Compound & Symmetry & System & Functional & Remark & Result \\
\hline
hexagonal La2O3 & P-3m1 & Ge on La's site next to Y on La's site, charge 0, spin 1/2, about Cs symmetry, nucleus: La with 7 O at 2.38 to 2.78 Å, 3.93 Å from the atom with the most spin, mean of 2 alike & DD-PBE0 on HSE06 geometries & this charge is never the stable one & integrated spin magnetization in the atom's Voronoi volume 0.005 electrons \\
rutile SnO2 & - & yttrium substituting for tin (Y_Sn), charge 0, spin 1/2, about Cs symmetry, nucleus: Sn with 6 O at 2.06 to 2.08 Å, 3.63 Å from the atom with the most spin & HSE06 & - & integrated spin magnetization in the atom's Voronoi volume 0.000 electrons \\
monoclinic HfO2 & P21/c & Ba on Hf's site next to interstitial Cu, charge +1, spin 1, about C1 symmetry, nucleus: Cu with 4 O at 1.90 to 1.93 Å and 2 Hf at 2.55 to 2.56 Å, part of the defect and with the most spin & HSE06 & - & integrated spin magnetization in the atom's Voronoi volume 0.635 electrons; net s-electron spin within the atom's projector augmented-wave sphere -0.001 electrons; spin-up minus spin-down p occupation in the atom's PAW sphere -0.006 electrons; d-projected spin magnetization within the atom's PAW sphere 0.657 electrons \\
cubic Y2O3 & #206 & chlorine substituting for oxygen (Cl_O), charge -1, spin 1, about C1 symmetry, nucleus: Y with 6 O at 2.27 to 2.33 Å, 3.62 Å from the atom with the most spin & PBEsol on HSE06 geometries & - & integrated spin magnetization in the atom's Voronoi volume 0.114 electrons \\